[DFT-r2SCAN] Ti3NSe (Cmcm): V_zz at the N nucleus = -1.96 ×10²¹ V/m², η of the EFG at N = 0.25, modulus of the nitrogen nuclear quadrupole coupling e²Qq/h = 0.971 MHz, highest NQR transition frequency for N = 0.789 MHz, V_zz at the Se nucleus = -7.76 ×10²¹ V/m², η of the EFG at Se = 0.50
[r²SCAN+rVV10] Pu3ThRb4Se8 (#166): d_NN(Th–Se) = 2.93 Å, d_NN(Pu–Se) = 2.96 Å, d_NN(Rb–Se) = 3.42 Å
[r²SCAN+rVV10] Sr2Sb2S5 (#14): average Bader charge of Sr = 1.55 e, average Bader charge of Sb = 1.20 e, average Bader charge of S = -1.10 e
[DFT-r2SCAN] Bi2AuNi (#164): absorption cross section per unit volume of a small sphere in water from 400 to 700 nm = 11 μm²/μm³, absorption cross section per unit volume of a small sphere in water from 700 to 1350 nm = 3.2 μm²/μm³
[r²SCAN+rVV10] IrAgTe2 (#166): m* of holes parallel to the (001) plane = 1.5 m₀, hole effective mass along the c axis = 1.1 m₀
[DFT-r2SCAN] MoFe14Al (Cmmm): 4d orbital population per Mo atom (occupied states) = 5.4, E_F-referenced center of mass of the occupied Mo 4d partial DOS = -3.18 eV, 3d orbital population per Fe atom (occupied states) = 6.8, E_F-referenced center of mass of the occupied Fe 3d partial DOS = -2.44 eV, 3p orbital population per Al atom (occupied states) = 2.8, E_F-referenced center of mass of the occupied Al 3p partial DOS = -3.73 eV
[DFT-r2SCAN] Al4PdSr (#51): elastic constant C11 = 135 GPa, elastic constant C12 = 50.0 GPa, elastic constant C13 = 25.7 GPa, elastic constant C22 = 145 GPa, elastic constant C23 = 42.6 GPa, elastic constant C33 = 54.5 GPa
[DFT-r2SCAN] Mo6ThK8O24 (#2): energy above the convex hull = 2 meV atom⁻¹, cohesive energy (E_coh) = 5.36 eV/atom, mass density = 3.84 g/cm^3, formation energy per atom including spin-orbit coupling = -2.421 eV/atom
[DFT-r2SCAN] Zn6Co6La (#71): atomic volume = 14.0 A^3/atom
[DFT-r2SCAN] In2Pd6Sr3 (#229): reflectance (λ = 450 nm) = 43 %, reflectance (λ = 550 nm) = 49 %, reflectance (λ = 633 nm) = 58 %, reflectance (λ = 650 nm) = 58 %
[DFT-HSE06] SnTlHF6 (#1): calculated smallest direct band-gap energy E_g,dir = 5.75 eV, calculated E_g (with SOC) = 5.44 eV, calculated smallest same-k valence-to-conduction gap with SOC = 5.69 eV
[r²SCAN+rVV10] RuLa2 (#12): formation enthalpy = -0.24 eV/atom
[DFT-r2SCAN] Zn6MgCa2 (#164): shortest Zn–Zn bond length = 2.57 Å, d_NN(Mg–Zn) = 2.79 Å, d_NN(Ca–Zn) = 3.16 Å
[DFT-r2SCAN] ZrInRbF6 (#163): V_zz at the Rb nucleus = 1.34 ×10²¹ V/m², η of the EFG at Rb = 0.00, modulus of the rubidium nuclear quadrupole coupling e²Qq/h = 4.34 MHz, highest NQR transition frequency for Rb = 2.17 MHz, V_zz at the In nucleus = 3.57 ×10²¹ V/m², η of the EFG at In = 0.00
[r²SCAN+U] CsMoS2O8 (#147): formation enthalpy = -1.87 eV/atom
[r²SCAN+U] ScNiAc2O6 (#12): average Bader charge of Ni = 1.47 e, average Bader charge of Sc = 2.03 e, average Bader charge of Ac = 2.27 e, average Bader charge of O = -1.34 e